Simulation summary

Crystal  Case  Functional  Remark  ΔE relative to wurtzite [meV per formula unit]
Mg-Ge co-doped h-BN-like AlN (4.17% Mg, 4.17% Ge of cation sites), constrained to be planar  stress-free, one quasi-random Al44Mg2Ge2N48 cell  r2SCAN meta-GGA  not checked against measurements  238.0
layered hexagonal (held flat) ZnO with Na on 4.17% of the cation sites and compensating vacancies on 2.08% of the O sites  stress-free, one quasi-random Zn46Na2O47 cell  r2SCAN meta-GGA  not checked against measurements  94.0
cubic rocksalt (B1) AlN with beryllium and hafnium substituting 25% and 25% of the cations, respectively  stress-free, one quasi-random Al24Be12Hf12N48 cell  HSE06 on r2SCAN+rVV10 geometries  the same calculation in r2SCAN+rVV10 missed its lab check  192.9
zinc blende GaN with Mg on 12.5% of the cation sites and Mo on 4.17% of the cation sites  stress-free, one quasi-random Ga40Mg6Mo2N48 cell  DFT (PBEsol)  not checked against measurements  15.2
Ca-Nb co-doped h-BN-like GaN (25% Ca, 12.5% Nb of cation sites), constrained to be planar  stress-free, one quasi-random Ga30Ca12Nb6N48 cell  DFT-LDA  not checked against measurements  182.4
Mg-Ta co-doped h-BN-like GaN (4.17% Mg, 2.08% Ta of cation sites), constrained to be planar  stress-free, one quasi-random Ga45Mg2TaN48 cell  HSE06 on r2SCAN+rVV10 geometries  not checked against measurements  433.5
Li-P co-doped h-BN-like AlN (8.33% Li, 8.33% P of cation sites), constrained to be planar  stress-free, one quasi-random Al40Li4P4N48 cell  r2SCAN meta-GGA  not checked against measurements  165.9
Na-doped rocksalt ZnO with 8.33% cation substitution and charge-compensating vacancies on 4.17% of the oxygen sites  stress-free, one quasi-random Zn44Na4O46 cell  DFT (PBEsol)  the same calculation in r2SCAN+rVV10 missed its lab check  135.9
Sr-Hf co-doped h-BN-like AlN (12.5% Sr, 12.5% Hf of cation sites), constrained to be planar  stress-free, one quasi-random Al36Sr6Hf6N48 cell  DFT (PBEsol)  not checked against measurements  162.5
layered hexagonal (held flat) Zn0.67Mg0.33O with Se on 4.17% of the anion sites  stress-free, one quasi-random Zn32Mg16O46Se2 cell  r2SCAN meta-GGA  not checked against measurements  87.1
Sr-Ge codoped zincblende GaN with 12.5% and 12.5% of the cations replaced, respectively  stress-free, one quasi-random Ga36Sr6Ge6N48 cell  r2SCAN meta-GGA  not checked against measurements  6.2
Ga-La codoped zincblende AlN with 12.5% and 12.5% of the cations replaced, respectively  stress-free, one quasi-random Al36Ga6La6N48 cell  DFT-LDA  not checked against measurements  28.2
ZnS:Mg (33.3 cat%), layered hexagonal structure with the layers fixed flat  stress-free, one quasi-random Zn32Mg16S48 cell  DFT (PBEsol)  not checked against measurements  235.3
cubic rocksalt (B1) AlN with beryllium and germanium substituting 25% and 25% of the cations, respectively  stress-free, one quasi-random Al24Be12Ge12N48 cell  r2SCAN+rVV10  this method missed its lab check  593.2
Mg-Mo co-doped h-BN-like GaN (6.25% Mg, 2.08% Mo of cation sites), constrained to be planar  stress-free, one quasi-random Ga44Mg3MoN48 cell  DFT-LDA  not checked against measurements  405.1
AlN in the zinc blende structure with P on 8.33% of anion sites  stress-free, Al48P4N44 cell  DFT-LDA  not checked against measurements  41.7